Crystal, Case, Functional, Remark, Substitutional Ru energy relative to the most stable Ru site there [eV]
Ru diffusion along the coincidence interface of Rh(111) with Ti-terminated TiN(111), "matched at 16:13 surface cells, rotated by 13.9°, TiN strained by -0.4% and -0.4%", RPBE, the same calculation in r2SCAN missed its lab check; an idealized interface, 0.00